Calculated properties

Zn₄TeSSe₂ in I4̄, 1 + 1 superlattice / PBEsol / electron effective mass 0.11 m₀
ordered Sr₀.₅Ca₀.₅O in R3̄m, 1 + 1 superlattice / HSE06 / electron effective mass 0.52 m₀
K₂ZrTiO₆ in Cm, 1 + 1 superlattice / r2SCAN / electron effective mass 1.67 m₀
Mg₂SnGeO₆ in C2/m, 1 + 1 superlattice / SCAN / electron effective mass 0.28 m₀
CaCdSi₂O₆ in P4/mmm, 1 + 1 superlattice / r2SCAN / electron effective mass 0.60 m₀
SnSeS in P3m1, 4 + 4 superlattice / HSE06+D3 / electron effective mass 0.37 m₀
zinc blende ZnS / PBEsol / electron effective mass 0.17 m₀; vs observed: electron mass 0.34 m_e (cubic)
SrAgBiS₃ in P2₁/m / LDA / electron effective mass 0.31 m₀